Calculated properties

Task: estimate the PET-OMat-S+D3(BJ) (machine-learned potential) result for H2InBr5 [P1].
Answer: ΔHf -0.74 eV/atom

Q: What does r²SCAN+SOC give for tetragonal Mg2Sc2Ir4B [I4/mmm]?
A: The average volume per atom is 15.1 Å³ per atom.

Task: estimate the DFT-PBEsol result for trigonal BaNaMg2In2 [P-3m1] (on the lattice of BaCaMg2In2).
Answer: phonon contribution to the basal-plane electrical resistivity at 300 K 42.02 micro-ohm cm, phonon-limited electrical resistivity ρc at 300 K 98.53 micro-ohm cm, electron-phonon coupling constant λ 0.624 and mean free path of electrons at 300 K 3.955 nm

Q: What does WC give for trigonal Al2TaC3 [P-3m1] (+2% biaxial strain in the (10-10) plane)?
A: The electronic density of states near the Fermi level (within about 0.2 eV) is 0.291 states/eV per atom.